When a (1$\bar{1}$1)-oriented C$_4$H$_8$Li$_2$O$_8$ surface (P$\bar{1}$) (outermost layer H (out of C$_2$H$_3$), subsurface HO, HO, O, C$_2$H$_2$ (out of C$_2$H$_3$) and H, from the bulk band edges) is calculated with r2SCAN+rVV10, the electron affinity is 1.5 eV.

When a (01$\bar{1}$2)-oriented Sr$_9$Sn$_3$O$_2$ surface (P$\bar{3}$m1) (outermost layer a half-occupied layer of Sr, subsurface Sr$_3$Sn$_3$O$_2$, from the bulk band edges) is calculated with r2SCAN meta-GGA, the electron affinity is 1.8 eV.

When a (100)-oriented Bi$_6$MgNb$_3$O$_{18}$ surface (P1) (outermost layer O, subsurface Bi) is calculated with r2SCAN meta-GGA, the work function is 6.1 eV.

We ran r2SCAN with HSE06 band edges on La incorporated on the Ca sublattice in pseudowollastonite (calcium metasilicate) (C2/c) (under growth conditions most conducive to the defect, on the 4a site at (0, 0, 0)) (remark: further charges may be stable) and found that its E$_f$(q = +1, E$_F$ = E$_{VBM}$) is -4.10 eV.